Calculated properties

DFT-PBEsol gives a neutral Te-on-Se antisite (site 1 of 3) in CdZn6Se3Te4 [R3m] (42-atom cell, from the pure elements) (remark: doubtful: it relaxed to a cell whose proportions differ from the given one's by over 8%) a defect formation energy of 0.41 eV. DFT-PBEsol gives the (110) BeSnSb2 surface [I-42d] (19.2 Å thick) a surface energy of 0.72 J/m2. r2SCAN+SOC gives a substitutional iridium impurity at the aluminum site in H-phase Ti2AlC (25% Ir doping) a density of states within about 0.4 eV of the Fermi level of 0.449 states/eV per atom. DFT-r2SCAN gives neutral aluminum on the iron site in Fe2AlGe [Pm-3m] (32 atoms per supercell) a mean outward shift of the defect site's first shell of neighbours of 0.039 Å and a largest shift of a host atom of 0.117 Å. DFT (LDA) predicts that SrCoNi2 [R-3m] has an energy of formation of 0.07 eV/atom. DFT-r2SCAN predicts that a substitutional copper impurity at the nickel site in Sc3Ni4Ge2Si2 [Immm] (25% Cu doping) has a density of states within about 0.4 eV of the Fermi level of 0.455 states/eV per atom. HSE03 gives SrCa3Ru2Ga2 [Cm] a density of states within about 0.4 eV of the Fermi level of 0.585 states/eV per atom and an energy of mixing from Sr2RuGa and Ca2RuGa in the R3m structure of 1.759 meV/atom. DFT-HSE06 predicts that the (100) Ni2AuZn surface [Pmmn] (10.6 Å thick) (remark: doubtful: it includes the strain energy of another functional's geometry) has a surface energy of 1.39 J/m2.